the gas-phase dissociation CHF2CH2 → CH2=CF2 + H, parent molecule: 2,2-difluoroethyl radical / r2SCAN-D4//ωB97X-D3(BJ) (remark: not checked against measurements) / bond dissociation energy at 0 K 1.64 eV
gas-phase DEA reaction CH₂FI + e⁻ → CH₂I⁻ + F / B2GP-PLYP-D3(BJ)//ωB97X-D3(BJ) (remark: not checked against measurements) / thermochemical threshold energy at 0 K 3.50 eV
H-covered Si(001)-2×1, reaction Ge (second layer) + Si (top layer) → Ge (top layer) + Si (second layer) (direct exchange between the top two layers; the two bonded atoms swap places directly, with no adatom or vacancy to help), in-plane supercell area 2.36 nm² / HSE06-D3(BJ)//r2SCAN+rVV10 with a ωB97M-V cluster correction (remark: not checked against measurements; a bare dimer is flat rather than buckled in some state) / reaction energy 0.14 eV
a free-standing (111) film of 3 cation layers cut from cubic (fluorite, Fm-3m) CeO2, bare / r2SCAN+rVV10 (remark: not checked against measurements) / mean bond length of O bound to 3 cations (at the surface) 2.34 Å / mean Bader charge of O bound to 3 cations (at the surface) -1.19 e / mean bond length of O bound to 4 cations (at the surface) 2.34 Å / mean Bader charge of O bound to 4 cations (at the surface) -1.18 e
bare W(110), reaction HfCl4 → HfCl3* + Cl* at a full inhibitor layer of methanesulfonic acid (bound by MeSO3H → CH3SO3* + ½ H2; 6.1 per nm²), 1.48 nm² cell / rev-vdW-DF2//r2SCAN+rVV10 (remark: not checked against measurements; an inhibitor lifts off the surface, over an unknown barrier; from a constrained structure, not a true saddle; includes a rearrangement of the surface; the inhibitors move aside, over an unknown barrier) / transition-state energy (relative to the separated reactants) -0.47 eV / activation barrier (from the adsorbed state) 0.45 eV / shift of the transition-state energy by the inhibitor (inhibited less uninhibited surface, each at its best site) 2.15 eV
W(110)/a-SiO₂/W(110) sandwich structure with 1.8 additional oxygen atoms per square nanometre, interface no. 2 / DFT (r2SCAN) (remark: one small model of the interface; the same calculation in HSE06 failed its lab check) / electron barrier from the Fermi level to the oxide's CBM 2.57 eV
monoclinic HfO2 [P21/c], interstitial N, charge 0, spin 1/2, about C1 symmetry / hybrid DFT (HSE06) / net spin on all the Hf atoms -0.01 electrons / net spin on all the N atoms 0.71 electrons / net spin on all the O atoms 0.30 electrons
SiO2 on Si(001) under 1.5% biaxial tension, O atom (bonded to 2 Si at 1.60 to 1.62 Å with an angle of 149°; 4.3 Å from the defect's centre; 4.2 Å into the amorphous SiO2 from the interface) at interstitial H (charge -1; 5.3 Å into the amorphous SiO2 from the interface) in a stack / HSE06 ΔSCF (remark: atoms' shifts narrowly missed their lab check; one small model of the interface) / core-level O 1s binding-energy shift (relative to the mean line inside the amorphous SiO2 without the defect) -0.79 eV
diffusion of O along the (10-11)[1-210] symmetric tilt GB in hcp Ru / DFT (PBEsol) (remark: the same calculation in r2SCAN missed its lab check) / activation energy including any defect formation (along [1-210]) 0.91 eV / activation energy including any defect formation (along [10-1-2]) 1.81 eV / activation energy in the easiest direction minus the bulk's -0.13 eV / activation energy in the easiest direction minus the bulk's, plus the segregation energy -1.01 eV
α-Al2O3 [R-3c], Si on Al's site next to a vacancy of Al, charge -1, spin 1/2, about C1 symmetry, nucleus: Al with 6 O at 1.91 to 1.93 Å, part of the defect, 3.75 Å from the atom with the most spin / r2SCAN on HSE06 geometries / quadrupole coupling eQVzz/h of ²⁷Al 3.42 MHz / net spin on the atom (in its Voronoi cell) 0.000 electrons
gas-phase ligand exchange SiH3N(CH3)2 + SiH3N(CH3)2 → SiH2(N(CH3)2)2 + SiH4 / CCSD(T)//ωB97X-D3(BJ) (remark: not checked against measurements) / activation enthalpy at 298 K (from separated reactants, singlet path) 70.1 kJ/mol
decomposition of surface-bound CH₃CH₂CH₃ to surface-bound CH₃CH₂CH₂ and hydrogen adatom on Co(0001) / RPBE//rev-vdW-DF2 (remark: not checked against measurements) / reaction energy (each species adsorbed separately) 0.56 eV
monoclinic InGaZnO₄ [#10], gallium-site cobalt, chemically ordered cations, lowest-energy relaxed structure in each charge state / hybrid DFT (HSE06) (remark: not checked against measurements) / transition level above valence band (0/-1) 2.10 eV / pressure coefficient of the transition level's height above the valence band (0/-1) 12 meV/GPa / pressure coefficient of the transition level's depth below the conduction band (0/-1) 12 meV/GPa
cubic Nb [#229], Ta replacing Nb at the coherent twin interface with (112) twin plane, after a lateral shift from the ideal structure / PBEsol on r2SCAN geometries (remark: not checked against measurements) / segregation energy (on the site nearest the fault plane, negative if bound) -0.025 eV
single Ir vacancy on Si-terminated IrSi(011) (MnP type), non-reconstructed surface, lowest-γ termination / RPBE + transition-state theory with r2SCAN vibrations (remark: the same calculation in r2SCAN missed its lab check on pure metals' adatoms; the perfect crystal would probably distort at 0 K; a lower path may exist; the crystal distorts easily, so it may depend on the cell) / log10 of the defect's own diffusion coefficient in cm²/s at 300 °C (along [100]) -16.4
3C-SiC (F-43m) with Te on 3.12% of the C sites (1.5×10²¹ cm⁻³), periodic array of neutral dopants, at the undoped r2SCAN lattice, no spin-orbit coupling / LAK on r2SCAN geometries (remark: the same calculation in HSE06 missed its lab check) / optical effective mass (undoped host with as many electrons in rigid bands) 0.419 m_e / unscreened plasma energy (undoped host with as many electrons in rigid bands) 3.15 eV
otherwise H-covered Si(001)-2×1, reaction Si2H6(g) → SiH3* + SiH3* (dissociative adsorption) at the two atoms of one dimer (bare Si and bare Si), 2.36 nm² cell / r2SCAN+rVV10 / length of the new Si-Si bond in the product (shorter of two) 2.34 Å / length of the new Si-Si bond in the product (longer of two) 2.34 Å
CuAu-ordered GaAlAs₂, nitrogen interstitial, alloy with an ordered atomic arrangement / DFT (r2SCAN) / Bader charge of the N atom (defect charge +1) -1.98 e / Bader charge of the N atom (defect charge 0) -2.00 e / Bader charge of the N atom (defect charge -1) -2.00 e
H-covered 4H-SiC(0001), reaction SiH2(g) + H* → SiH3* (insertion in a surface bond) at a surface Si atom, in-plane supercell area 0.98 nm² / RPBE//r2SCAN+rVV10 (remark: not checked against measurements; a structure isn't fully relaxed) / reaction energy (from the separated reactants to the product) -0.31 eV
S substituting for Si at the coincidence interface of B20 CoSi(001) with two sheets of graphene, one solute atom per 0.77 nm², matched at 4:15 surface cells, rotated by 15°, graphene strained by 0.8% and -3% / r2SCAN+rVV10 (remark: the same calculation in r2SCAN missed its lab check; an idealized interface, with no sites tried inside the graphene; may not be fully relaxed; the host has moments that may be an artifact; the interface was relaxed in a higher electronic state) / Rice-Wang change in the work of separation per solute atom (negative if embrittling) (solute on the CoSi fracture surface) -0.06 eV / change in the work of separation per area (solute on the CoSi fracture surface) -0.01 J/m²
gas-phase reaction TaCl2(OH)3 → TaCl(OH)3 + Cl / ωB97M(2)//PBE0-D3(BJ) / bond dissociation enthalpy at 298 K 419.9 kJ/mol
reaction Si3H8* → SiH3SiHSiH3* + H* on Ru/Si-terminated CsCl-type RuSi(110) precovered with 1.2 dmbd per nm², 1.7 nm² cell, dmbd: 2,3-dimethylbutadiene / rev-vdW-DF2 (remark: this method missed its lab check on clean surfaces' barriers; a bond is so stretched that an adsorbate may be little more than its pieces; an adsorbed state may be short-lived; the surface itself rearranges) / reverse activation barrier from the separately adsorbed products 0.21 eV
SiH₂F₂ adsorption on Si-terminated MnP-type RhSi(011), axes ordered b < a < c / rev-vdW-DF2 (remark: this method missed its lab check on binding energies; some starts fell apart, so it may be short-lived) / harmonic free energy of adsorption at 10 Pa (200 °C) 0.63 eV / harmonic free energy of adsorption at 10 Pa (300 °C) 0.87 eV / harmonic free energy of adsorption at 10 Pa (400 °C) 1.10 eV
amorphous InGaZnO_x (In/Ga/Zn molar ratio 1/1/2), O atom (bonded to 2 In and 2 Zn; 3.19 Å from the defect) at an O vacancy holding one H (charge -1; as H on metal; the missing O was bonded to 2 In and 2 Zn; nearest metals In at 1.7 Å, Zn at 1.9 Å, Zn at 2.0 Å, Zn at 2.6 Å and Zn at 3.3 Å) / DFT (r2SCAN) (remark: such values missed their lab check; a learned potential made the glass; it may ionize in a larger cell; metals trap two of the electrons, and in HSE06 such forms are almost never as stable as charge +1; includes a lasting rearrangement of the glass) / quadrupole coupling C_Q of ¹⁷O -2.00 MHz / field-gradient asymmetry η 0.12
gas-phase reaction Ti(NMe2)3(NEt2) → TiH(NMe2)3 + EtN=CHMe / PBE0-D3(BJ) / magnitude of the transition state's imaginary frequency 109 cm-1 / C-H distance in the transition state (breaking bond) 2.138 Å / Ti-N distance in the transition state (breaking bond) 2.492 Å / Ti-H distance in the transition state (forming bond) 1.784 Å
monoclinic GaAl₇N₈ [#8], aluminum-site ruthenium, atomically ordered alloy, substitution at the 4b Wyckoff site, 4 neighbouring N atoms, average site–N distance 1.89 Å / r2SCAN with HSE06 band edges (remark: less sure for a partly filled d or f shell; the host's gap may be too narrow) / transition level above valence band (+2/+1) 1.04 eV / transition level below conduction band (+2/+1) 4.19 eV / transition level above valence band (+1/0) 2.88 eV / transition level below conduction band (+1/0) 2.35 eV / transition level above valence band (0/-1) 3.59 eV / transition level below conduction band (0/-1) 1.64 eV
hydrogenated amorphous silicon nitride (SiN:H) with 20% H (modelled as Si44N62H26), one Kr atom, at one cell's bottleneck, in a ring of 7 Si and 7 N atoms, centred 1.71 Å from the nearest atom of the undisturbed glass, closest contact Kr to H 2.42 Å / PBE0-D3(BJ) on r2SCAN+rVV10 geometries (remark: not checked against measurements; the glass is a bond-switching model; bonds of the glass change) / barrier to permeation (highest point of the easiest path through the glass, relative to the free gas) 3.95 eV / barrier to diffusion (highest point of the easiest path through the glass, relative to the lowest site) 3.35 eV
polar Pca2₁ HfO₂ containing Mn on 3.12% of cation sites together with compensating O-site vacancies on 1.56% of O sites, stress-free, one Hf₃₁MnO₆₃ SQS, monodomain, 1 = long axis, 3 = polarization direction with fluorite as the nonpolar reference / r2SCAN+rVV10 / clamped-ion piezoelectric constant e33 0.59 C/m² / internal-strain part of the piezoelectric constant e33 -1.86 C/m² / clamped-ion elastic constant C33 445 GPa
an O vacancy with added N near the interface of amorphous SiO2 on amorphous InGaZnO4, 6.4 Å into the amorphous InGaZnO4 from interface 1 / hybrid DFT (HSE06) (remark: one site in one model; the glass itself may hold the carrier; includes a wider rearrangement of the stack; an unsure charge correction; this method missed its lab check) / transition level above valence band of amorphous InGaZnO4 (+4/-1) 2.20 eV
surface reaction CH₃N(a) → CH₂N(a) + H(a) on the Si termination of HfSi(210) (unit cell axes b < c < a) / harmonic transition-state theory on optB88-vdW//rev-vdW-DF2 (remark: the same calculation in rev-vdW-DF2 missed its lab check on barriers) / log10 of the forward rate constant in s⁻¹ (200 °C) 3.5 / log10 of the forward rate constant in s⁻¹ (300 °C) 5.0 / log10 of the forward rate constant in s⁻¹ (400 °C) 6.2 / log10 of the backward rate constant in s⁻¹ (300 °C, per site at unit coverages) 9.6
anatase TiO2 with 1 In for Ti and 1 Sb for Ti in 8 formula units, lowest arrangement found, stress-free, space group P1, the ideal anatase cell's axes a ≤ b, single domain at 0 K and fixed strain / DFT (PBEsol) (remark: the same calculation in r2SCAN+rVV10 missed its lab check; the cell is polar, so this may be a frozen ferroelectric's response) / permittivity between fields of ±1 MV/cm (along b) 67.2 / polarization induced by 1 MV/cm (along b, in the stiffer sense) 4.92 μC/cm² / energy density stored at 1 MV/cm (along b, in the stiffer sense) 2.18 J/cm³ / polarization induced by 1 MV/cm (along b, in the softer sense) 6.79 μC/cm² / energy density stored at 1 MV/cm (along b, in the softer sense) 2.90 J/cm³
dissociative electron ionisation of isolated Ir(CO)(NH₃) (products: Ir(CO), NH₃⁺, 2 e⁻) / ωB97M-V//ωB97X-D3(BJ) (remark: not checked against measurements) / thermochemical threshold energy at 0 K 11.88 eV